Calculated properties

Task: estimate the r²SCAN+rVV10 result for an unsupported 10-cation-layer slab model of the rutile (P42/mnm) TiO2 (001) surface (lattice relaxed parallel to the surface, original as-cut areas, both faces bare) (remark: not checked against measurements; these methods wrongly put other TiO2 phases below rutile).
Answer: relative energy with respect to the bulk rutile phase (P42/mnm) 436.7 meV per cation